Computed values

hexagonal Fe<sub>6</sub>SiGe<sub>2</sub> (P-62m, no. 189) was studied in DFT (r2SCAN), where its volume per atom equals 12.2 Å³/atom. Within TPSSh, rhombohedral Al<sub>2</sub>AsSb (R3m, no. 160) (under uniaxial strain of +3% in the [0001] direction) is found to have a calculated energy gap of 1.08 eV. Ge3Ga3Sb3SeS2 (P31m) (-1% uniaxial strain along [11-20]) was studied in MACE-MPA-0+D3(BJ) (machine-learned potential), where its strain energy equals 0.293 meV/atom and its uniaxial normal stress (compression negative) equals -0.354 GPa. trigonal Nb<sub>2</sub>Mo<sub>2</sub>Se<sub>5</sub>Te<sub>3</sub> (P3m1, no. 156) was studied in DFT (LDA), where its electronic density of states near the Fermi level (within about 0.4 eV) equals 0.462 states/eV per atom and its largest atomic spin magnetic moment equals 0.000 μB. Within DFT (r2SCAN), Rb2CaCl2I2 (I4/mmm) is found to have a unit-cell parameter a of 5.379 Å, a lattice parameter c of 18.59 Å, a calculated density of 3.308 g/cm^3, a mean nearest-neighbour (NN) spacing of 3.085 Å, a distance from calcium to the closest atom in its first coordination shell of 2.689 Å and a maximum distance from Ca to its first-shell neighbors of 2.689 Å. Within DD-RSH-CAM, trigonal Bi<sub>2</sub>STeI<sub>2</sub> (P3m1, no. 156) is found to have a calculated energy gap of 1.75 eV. Within DFT (r2SCAN), In2GaN3 (P-3m1) (at 10 GPa) is found to have a unit-cell parameter a of 3.147 Å, a lattice parameter c of 7.744 Å, a calculated density of 8.534 g/cm^3, a mean nearest-neighbour (NN) spacing of 2.206 Å, a distance from indium to the closest atom in its first coordination shell of 2.264 Å and a maximum distance from In to its first-shell neighbors of 2.280 Å. Within DFT (LDA), orthorhombic CaZnSSe (Pmm2, no. 25) is found to have an effective mass of electrons of 0.22 m0.